Task: estimate the r²SCAN+rVV10 result for the reaction [C4H10O3P]H* + HfI4 → [C4H10O3P]HfI3* + HI at a full inhibitor layer of butylphosphonic acid (bound by BuPO3H2 + OH* → PC4H10O3* + H2O; 3.3 per nm²) on amorphous HfO2 surface with an OH density of 6.7 nm⁻² (1.19 nm² of surface per supercell) (remark: one patch of a glass that a learned potential made).
Answer: H–I distance between the reacting atoms in the transition state 1.79 Å, Hf–O distance between the reacting atoms in the transition state 2.15 Å, O–H distance between the reacting atoms in the transition state 1.41 Å and Hf–I distance between the reacting atoms in the transition state 3.10 Å

Q: What does ωB97M-V/SMD//B3LYP-D4 give for the aqueous oxidation of the Si-Si bond of SiH(SiH3)2-SiH3 (a cluster model of silicon) by H2SO5 (3 further explicit waters, etchant at 1 mol/L, its parts already together, one-step oxidation) (remark: this method missed its lab check)?
A: The G(reactant complex) − G(separated reactants) at 25 °C is 34.3 kJ/mol and the G(product complex) − G(separated reactants) at 25 °C is -458.6 kJ/mol.

Q: What does ωB97M-V/SMD//B3LYP-D4 give for aqueous-phase Ge–H bond breaking induced by HF2⁻ in the Ge(SiH3)(OH)2–H cluster representing SiGe (associative pathway, 3 additional explicit waters, etchant concentration 1 mol/L) (remark: this method missed its lab check; ωB97M-V's barriers for Ge and SiGe are far above those from measured etch rates)?
A: The largest free energy barrier at 25 °C measured from the reactants or any preceding minimum is 107.8 kJ/mol, the lg(k/s⁻¹) per bond from Eyring theory at 25 °C and c(etchant) = 1 mol/L is -6.1 and the log_10 of the per-bond second-order Eyring rate constant (M⁻¹ s⁻¹) at 25 °C in the dilute limit is -6.1.

Task: estimate the RPBE result for 4-atom ruthenium cluster on the (111) surface of rhodium (adsorption only, no surface reaction) (remark: the same calculation in r2SCAN+rVV10 missed its lab check; its magnetic state differs between methods).
Answer: energy of the heaped or upright form less the flat-lying form 1.14 eV

Task: estimate the B3LYP-D4/C-PCM result for the first transition state for Hf–O bond cleavage in Hf(OH)3-OHf(OH)3 (HfO2 cluster model) by NH3 in water (3 further explicit waters, etchant at 1 mol/L, a path on which the metal first binds the new group; at this point: Hf-N forms).
Answer: Hf–O(leaving group) distance 2.191 Å, magnitude of the imaginary frequency ν‡ 135 cm-1, hafnium–nitrogen separation along the forming bond 3.134 Å and angle between the forming bond and the leaving-group bond 62 degrees

Task: estimate the r²SCAN + T-matrix and Boltzmann transport result for In on Al's site in α-Al2O3 (R-3c) (charge -2, In relaxed off the site, no free-carrier scattering, averaged over directions) (remark: this method missed its lab check on dopants that give free carriers; the defect's scattering is probably a little low; may not be converged in the phonon mesh).
Answer: defect concentration giving ΔκL/κL,0 = −10% at 300 K 1.3e+19 cm⁻³ and defect concentration giving ΔκL/κL,0 = −50% at 300 K 2.2e+20 cm⁻³

Q: What does DFT (r2SCAN) give for Si-doped polar orthorhombic (Pca2_1) Hf0.5Zr0.5O2 with Si on 6.25% of the cation sites and uncompensated vacancies on 3.12% of the O sites (no applied stress, one SQS realization with cell contents Hf15Zr15Si2O62) (remark: not checked against measurements; the polar phase is strongly distorted)?
A: The lattice parameter a is 5.281 Å, the unit-cell parameter b is 5.043 Å and the lattice parameter c is 5.054 Å.

Q: What does RPBE//rev-vdW-DF2 give for orthorhombic divanadium carbide (remark: not checked against measurements)?
A: The ΔHf(298 K), harmonic approximation is -0.496 eV/atom.

Task: estimate the LAK on r²SCAN geometries result for a Ga atom (bonded to 4 O; 3.17 Å from the defect) at interstitial H (charge -1; as a hydroxyl; nearest metals Ga at 2.4 Å, In at 2.5 Å, Zn at 2.6 Å, In at 2.7 Å and Zn at 2.7 Å) in InGaZnO4 (amorphous, quench rate = 270 K/ps) (remark: such values missed their lab check; a learned potential made the glass; it may ionize in a larger cell; metals trap two of the electrons, and in HSE06 such forms are almost never as stable as charge +1; includes a lasting rearrangement of the glass).
Answer: ⁷¹Ga quadrupolar coupling constant C_Q 20.9 MHz

Q: What does HSE06 ΔSCF on r²SCAN+rVV10 geometries give for a surface O atom (bonded to H and Si, and to Nb of the adsorbate; donating an H bond to O; 0.1 Å below the adsorbate-free surface's top heavy atom) beside intact adsorbed NbCl5 on OH-terminated amorphous SiO2 (4.1 OH nm⁻²) (0.69 nm⁻² coverage) (remark: its lab check passed, but had no case like this; one small patch, and a learned potential made the glass; the surface is metastable, as it has a lower form)?
A: The O 1s core-electron binding energy (CEBE) from the adsorbate-free substrate's vacuum level on a scale anchored to one measured line is 538.60 eV and the ΔBE(O 1s) vs. the substrate peak is 0.43 eV.

Task: estimate the a collision-limit estimate on r²SCAN-D4//PBE0-D3(BJ) result for the gas-phase reaction SiH2(NHMe2) → SiH2 + HNMe2 (remark: not checked against measurements).
Answer: log10 k∞ (s⁻¹), upper bound, 200 °C 1.3, log10 k∞ (s⁻¹), upper bound, 300 °C 4.2 and log10 k∞ (s⁻¹), upper bound, 400 °C 6.2

Task: estimate the a mean-field microkinetic model on optB88-vdW//rev-vdW-DF2 (worse than guessing on published processes) result for thermal ALD of NbSi2 on Si-terminated NbSi2(10-12) from Nb(CH3O)5, then SiCl4, then H2 (doses: 10 Pa for 2 s then 100 Pa for 10 s then 100 Pa for 10 s, with 5 s purges) (remark: this model missed its lab check; growth from the precursor alone may be false; the model has no sink for the precursor's carbon, so any that stays limits growth; saturation is unsure, as dense layers rebuild the surface; no growth of NbSi2, with solid SiO2 favoured; that may be false, as this functional puts deposition too far uphill).
Answer: net per-cycle Nb growth at 300 °C 0.00 atoms/nm², net per-cycle Si growth at 300 °C 0.00 atoms/nm², net per-cycle Nb growth at 400 °C 0.00 atoms/nm² and net per-cycle Si growth at 400 °C 0.00 atoms/nm²

Q: What does ωB97M-V//ωB97X-D3(BJ) give for the ScCl2⁻ + SiH3 dissociation channel of gas-phase Sc(SiH3)Cl2⁻ (remark: not checked against measurements)?
A: The ΔE of dissociation at 0 K is 2.77 eV.

Q: What does transition-state theory on r²SCAN+rVV10 give for dicarbonyl(cyclopentadienyl)cobalt adsorbed on a full inhibitor layer of aniline (bound by aniline → C6H6N* + ½ H2; 1.9 per nm²) on Ru (0001), bare (1.57 nm² of surface per supercell) (remark: not checked against measurements; with estimated vibrations)?
A: The Arrhenius activation energy of molecular desorption at 250 °C is 3.30 eV, the log₁₀ of the Arrhenius prefactor for desorption of the intact molecule, in s⁻¹, at 250 °C is 18.6, the common logarithm of k_des in s⁻¹ for the molecularly adsorbed species leaving intact at 150 °C is -20.7, the common logarithm of k_des in s⁻¹ for the molecularly adsorbed species leaving intact at 250 °C is -13.2 and the common logarithm of k_des in s⁻¹ for the molecularly adsorbed species leaving intact at 350 °C is -8.1.

Task: estimate the transition-state theory on r²SCAN+rVV10 result for the reaction Ru(EtCp)2 → Ru(EtCp)* + EtCp* (Ru(EtCp)2 = bis(ethylcyclopentadienyl)ruthenium) at a full inhibitor layer of trichloro(propyl)silane (bound by Si(nPr)Cl3 → SiC3H7Cl2* + Cl*; 2.0 per nm²) on Cu (111), bare (1.48 nm² supercell, gas pressure 10 Pa) (remark: not checked against measurements; a surface atom is drawn up, over an unknown barrier; from a constrained structure, not a true saddle; the final products' energy is unknown; the inhibitors move aside, over an unknown barrier; with estimated vibrations).
Answer: log10(r_net / s⁻¹) per site at 150 °C, competing reactions neglected -23.4, log10(r_net / s⁻¹) per site at 250 °C, competing reactions neglected -19.1 and log10(r_net / s⁻¹) per site at 350 °C, competing reactions neglected -16.1

Q: What does r²SCAN+rVV10 give for the etch step F2(g) → F (on a further Si and a further Si) + F (on its neighbour Si), with the surface's Si-Si parted (the first reaction of F2 near the Si-Si dimer bond of (*Si)2(*SiF)SiF) on mono-F-terminated Si(100)-(2×1) (one F bonded to each dimer atom) (periodic surface cell, 1.18 nm² in area)?
A: The zero-point energy contribution to the adsorption energy prior to reaction is 0.03 eV and the zero-point vibrational energy correction to the reaction energy, separated reactants to product is 0.05 eV.

Task: estimate the LAK result for tetragonal Lu2CoGa8 (P4/mmm) (DFT-r2SCAN optimised crystal structure).
Answer: ballistic conductance per unit area across the (001) plane 0.317 ×10¹⁵ S/m², ballistic conductance per unit area across the (100) plane 0.567 ×10¹⁵ S/m², ballistic conductance per unit area across the (110) plane 0.593 ×10¹⁵ S/m², ballistic conductance per unit area across the (101) plane 0.548 ×10¹⁵ S/m² and ballistic conductance per unit area across the (111) plane 0.580 ×10¹⁵ S/m²

Q: What does r²SCAN with a full core hole give for an O atom (neighbours Ga at 1.87 Å (which has 4 O), Ga at 1.88 Å (4 O), Ga at 1.91 Å (3 O); 3.16 Å from the defect) at an O vacancy (charge 0; the missing O was bonded to 2 In and 1 Ga; nearest metals Ga at 1.5 Å, In at 1.7 Å, In at 2.7 Å, Ga at 3.1 Å and Ga at 3.2 Å) in amorphous indium-gallium oxide (1:1 In:Ga) (remark: such values missed their lab check; a learned potential made the glass)?
A: The O K-edge NEXAFS onset shift referenced to the same atom without the defect is -0.27 eV and the defect-induced shift of the same atom's O K-edge absorption centroid is 0.21 eV.

Task: estimate the HSE06 on r²SCAN geometries result for Ni diffusing by the vacancy mechanism in hexagonal titanium diboride (P6/mmm) (occupying the Ti lattice site, associated with a missing Ti atom) (remark: not checked against measurements; an upper bound; a hybrid on so coarse a k-mesh is unreliable in a metal; activation energies built on it missed their lab check).
Answer: migration barrier within the (001) plane 5.05 eV

Task: estimate the CCSD(T)//ωB97X-D3(BJ) result for the unimolecular decomposition of MoClBr(g) to MoBr(g) and Cl(g) (remark: not checked against measurements).
Answer: bond dissociation energy (BDE) at 0 K 3.88 eV

Task: estimate the harmonic transition-state theory on r²SCAN+rVV10//rev-vdW-DF2 result for the reaction MoF6* → MoF5* + F* on Mo(110) (remark: the same calculation in rev-vdW-DF2 missed its lab check on barriers; an adsorbed state has a lower form, perhaps behind a barrier; the saddle is mainly another motion than the bond's breaking).
Answer: log10 of the forward rate constant in s⁻¹ at 200 °C 7.2, log10 of the forward rate constant in s⁻¹ at 300 °C 8.2 and log10 of the forward rate constant in s⁻¹ at 400 °C 9.0

Task: estimate the PBE0-D3(BJ) on r²SCAN+rVV10 geometries result for the reaction Si-O + NH3 → Si-NH2 + H-O of one molecule with one Si-O bond in porous OSG (SiCOH) network of composition Si27C18O45H54 with three Si atoms for every two methyl groups (one bond chosen as representative, 1.62 Å long, coordination 3 O + 1 C at the attacked Si and 2 Si at the leaving O, angle at that O 152°) (remark: the glass is a bond-switching model).
Answer: calculated band gap Eg at Γ of the pristine host (no molecule present) 7.77 eV, calculated cell bandgap at the Γ point with the molecule adjacent, prior to reaction 6.59 eV, calculated electronic gap of the cell at k = 0 in the transition state (TS) 6.87 eV and calculated HOMO–LUMO gap of the product cell at Γ 7.19 eV

Task: estimate the rev-vdW-DF2 result for the reaction 13/6 [Al(N(CH3)2)3]2(g) + TiBr4(g) → Al3Ti(s) + 4/3 AlBr3(g) + 13 CH3NCH2(g) + 13/2 H2(g) (remark: this method missed its lab check, putting depositions too far uphill).
Answer: reaction energy without zero-point or thermal corrections 22.23 eV, free energy of reaction, ΔGr, at 200 °C and a partial pressure of 1 bar for each gas 6.58 eV, free energy of reaction, ΔGr, at 300 °C and a partial pressure of 1 bar for each gas 3.84 eV and free energy of reaction, ΔGr, at 400 °C and a partial pressure of 1 bar for each gas 1.09 eV

Q: What does optB88-vdW//rev-vdW-DF2 give for the net deposition reaction W(CH3)6 (g) + 2 SiH4 (g) -> WSi2 (s) + 4 H2 (g) + 6 CH3 (g) (remark: this method missed its lab check, putting depositions too far uphill)?
A: The reaction energy without zero-point or thermal corrections is 6.54 eV, the free energy of reaction, ΔGr, at 200 °C and a partial pressure of 1 bar for each gas is 1.23 eV, the free energy of reaction, ΔGr, at 300 °C and a partial pressure of 1 bar for each gas is 0.27 eV and the free energy of reaction, ΔGr, at 400 °C and a partial pressure of 1 bar for each gas is -0.69 eV.